Computed values

Q: What does r²SCAN give for a Zn atom (bonded to 3 O; 2.93 Å from the defect) at an O vacancy holding two H (charge +2; as one H on metal and a hydroxyl; the missing O was bonded to 2 In and 1 Ga; nearest metals Ga at 1.8 Å, In at 2.4 Å, Zn at 2.9 Å, In at 3.0 Å and In at 3.7 Å) in InGaZnO₄ quenched into the amorphous state at 270 K ps⁻¹ (remark: not checked against measurements; a learned potential made the glass; without the cell's charged background, about 0.2 eV higher per unit of positive charge; with the core hole its sign may differ)?
A: The initial-state contribution to the Zn 1s binding energy shift from the average over Zn atoms in the defect-free film is 0.74 eV and the Zn 1s BE shift (initial state only, same atom, defective minus pristine) is 0.05 eV.